Crystal & Space group & System & Method & Remark & Result \\
\hline
Hf6NiTe2 & P31m & P substituting for Te, 1 in 6 & optB88-vdW & doubtful: it includes the strain energy of another functional's geometry & substitution energy -1.6 eV \\
HfTiN2 & Pmmn & - & WC & - & calculated band gap 0.0 eV \\
SrNiF4 & Cmc21 & (010) surface, 7.2 Å film & r²SCAN+rVV10 & not the ground state; doubtful: it includes the strain energy of another functional's geometry & surface energy 0.5 J/m² \\
HfSeTe & F-43m & (100) surface, 9.7 Å film & HISS & - & ionization potential 5.5 eV \\
trigonal KLiPdCl₆ & P312 & - & r2SCAN & doubtful & mean electron effective mass 5.87 electron masses \\
rhombohedral Th₂S₂SeH₂ & R3̄m & sheet, number of layers: 2 & TASK & - & mean electron effective mass 0.83 electron masses \\
Mg2AgInSe4 & Cm & (010) surface, 8.5 Å film & PBEsol & - & ionization potential 5.6 eV \\
monoclinic Ta₂InSe₂S₂ & Cm & neutral vacancy on the Se sublattice (V_{Se}), supercell size: 35 atoms, reference: pure elements & MACE-MPA-0 (machine-learned potential) & - & formation energy 2.7 eV \\
monoclinic La₄RuAu & C2/c & (001) surface, slab thickness = 12.2 Å & r²SCAN+SOC & - & work function 2.6 eV \\
delafossite ScCuO₂ & R3̄m & La-for-Sc substitution (La_{Sc}), substitution level 1/13 & r2SCAN & doubtful & substitution energy 1.4 eV \\
tetragonal HgTlCl & P4/nmm & (100) surface, slab thickness = 4.4 Å & HSE06 & - & calculated smallest direct gap 3.399 eV \\
orthorhombic YGeBi & Cmcm & (001) surface, slab thickness = 10.4 Å & r²SCAN+rVV10+SOC & - & work function 4.0 eV \\
hexagonal BaPtBi & P6̄m2 & K-for-Ba substitution (K_{Ba}), substitution level 1/8 & PET-MAD-S 1.6 (machine-learned potential) & - & substitution energy 1.8 eV \\
tetragonal Sr₂MgAg & P4/mmm & - & PET-OMat-S (machine-learned potential) & - & formation energy -0.2 eV per atom \\
CsCaHClF & Pmmm & - & HSE06 & - & calculated band gap 4.6 eV \\
trigonal InSiTe₃ & P3̄1m & Mo-for-Te substitution (Mo_{Te}), substitution level 1/18 & r²SCAN+rVV10 & doubtful: the moment doesn't fit the electron count, so bands are partly filled on this k-mesh & net spin moment of the cell 2.25 μB; largest spin moment on one atom 1.694 μB \\